First-principles data

With rev-vdW-DF2, we obtain for the reaction SiF4* → SiF3* + F* on Ni/Si-terminated NiSi(111) (remark: this method missed its lab check) a forward activation barrier from the adsorbed reactant of 0.72 eV and an E$_{TS}$ relative to the gas-phase reactant of 0.50 eV.